* Ni(tmeda)Cl2* + AlI2* → Ni(tmeda)Cl* + AlClI2* on Al-terminated Ni2Al3(10-11), tmeda: tetramethylethylenediamine: RPBE//rev-vdW-DF2 (remark: this method puts whole depositions too far uphill) ΔE of reaction with adsorbates at infinite separation -0.77 eV
* C2H2* → CHC* + H* on Al-precovered Al/Ir-terminated IrAl(110) (15.6 Al/nm²), 1.02 nm² cell: r2SCAN+rVV10//rev-vdW-DF2 (remark: not checked against measurements) ΔE of reaction with adsorbates at infinite separation 0.88 eV
* H-covered 4H-SiC(0001) with bilayer steps, apart from the reacting sites, reaction CH3Cl(g) → CH3* + Cl* (dissociative adsorption) at two neighbouring atoms of a step's edge (bare C and bare C), 2.62 nm² cell: RPBE//r2SCAN+rVV10 (remark: not checked against measurements) reaction energy relative to the separated reactants -1.74 eV
* surface reaction MoOBr_ads → MoBr_ads + O_ads on tetragonal MoSi2(110) terminated by both Mo and Si atoms: RPBE//rev-vdW-DF2 (remark: this method puts whole depositions too far uphill) ΔE of reaction with adsorbates at infinite separation 0.63 eV
* reaction Ti(CH3NCH2)(N(CH3)2)2(Cp)* → Ti(N(CH3)2)2(Cp)* + CH3NCH2* on Si-terminated TiSi(210) (axes b < c < a): RPBE//rev-vdW-DF2 (remark: this method puts whole depositions too far uphill) ΔE of reaction with adsorbates at infinite separation -1.13 eV
* surface reaction Si2H6(a) → 2 SiH3(a) on Si-terminated Mo3Si (110) precovered with 5.9 I per square nanometre, 1.35 nm² cell: r2SCAN+rVV10//rev-vdW-DF2 (remark: not checked against measurements; it may split as it lands; an adsorbed state may be short-lived) ΔE of reaction with adsorbates at infinite separation 0.64 eV
* the reaction HCOOH* → HCO* + OH* on Ru(0001) precovered with 9.8 O per nm², 1.02 nm² cell: RPBE//rev-vdW-DF2 (remark: not checked against measurements) ΔE of reaction with adsorbates at infinite separation 1.04 eV
* MoCl4* + SiI3* → MoCl3* + SiClI3* on Mo5Si3(110) (Si termination): r2SCAN+rVV10//rev-vdW-DF2 (remark: this method puts whole depositions too far uphill; a bond is so stretched that an adsorbate may be little more than its pieces) ΔE of reaction with adsorbates at infinite separation -1.19 eV
* reaction Hf(CH3O)(MeCp)2(CH3)* + H* → Hf(MeCp)2(CH3)* + CH3OH* on Si-terminated HfSi(210) (axes b < c < a): RPBE//rev-vdW-DF2 (remark: this method puts whole depositions too far uphill) ΔE of reaction with adsorbates at infinite separation 0.64 eV
* the reaction HCOOH* + I* → HCOO* + HI* on Mo(110) precovered with 5.3 I per nm², 1.12 nm² cell: optB88-vdW//rev-vdW-DF2 (remark: not checked against measurements; the layer rearranges into a higher form than its reference, and a lower one may exist) ΔE of reaction with adsorbates at infinite separation 0.60 eV
* reaction Ru(dmbd)(CO)3* → Ru(CO)3* + dmbd* on Al/Ru-terminated RuAl(110), dmbd: 2,3-dimethylbutadiene: rev-vdW-DF2 (remark: this method puts whole depositions too far uphill) ΔE of reaction with adsorbates at infinite separation -1.27 eV
* reaction Ti(CH3NCH2)(N(CH3)2)3* → Ti(N(CH3)2)3* + CH3NCH2* on Si/Ti-terminated Ti5Si3(0001): r2SCAN+rVV10//rev-vdW-DF2 (remark: this method puts whole depositions too far uphill; run without spin, with rev-vdW-DF2's change with spin added; the program warned about an electronic state) ΔE of reaction with adsorbates at infinite separation -1.46 eV
* C2H6_ad → 2 CH3_ad on Ir(100): rev-vdW-DF2 (remark: not checked against measurements) ΔE of reaction with adsorbates at infinite separation -0.23 eV
* the reaction AlH2(N(CH3)3)* → AlH2* + N(CH3)3* on Al-terminated NiAl(100): RPBE//rev-vdW-DF2 (remark: this method puts whole depositions too far uphill) ΔE of reaction with adsorbates at infinite separation 0.12 eV
* reaction Rh(acac)(cod)* + O* → Rh(cyclo[CH2CH2CHCHCH2CHCHCH])(acac)* + OH* on Rh(211), acac: acetylacetonate, cod: 1,5-cyclooctadiene: rev-vdW-DF2 (remark: this method puts whole depositions too far uphill; an adsorbate's ring lies on the surface, and has nearly left its metal) ΔE of reaction with adsorbates at infinite separation -0.88 eV
* dissociation of adsorbed SiH4 into adsorbed SiH3 and H on PF3-precovered Ni/Si-terminated NiSi(111) (2.6 PF3/nm²), 1.16 nm² cell: RPBE//rev-vdW-DF2 (remark: not checked against measurements) ΔE of reaction with adsorbates at infinite separation -1.28 eV